{"compound": "ZrSSe", "space_group": "P2/m", "system": "atomically thin sheet, 2 layers", "method": "r2SCAN+D3(BJ)", "average electron effective mass [m₀]": 0.43}
{"compound": "Hf4SnS10", "space_group": "C2/m", "method": "rev-vdW-DF2", "average electron effective mass [m₀]": 0.52}
{"compound": "ditin trioxide (Sn2O3)", "space_group": "R-3", "method": "r2SCAN", "remark": "doubtful", "average electron effective mass [m₀]": 0.96}
{"compound": "MgPSe3", "space_group": "R-3", "system": "atomically thin sheet, 2 layers", "method": "rVV10", "remark": "doubtful: two programs disagree under rVV10", "average electron effective mass [m₀]": 0.40}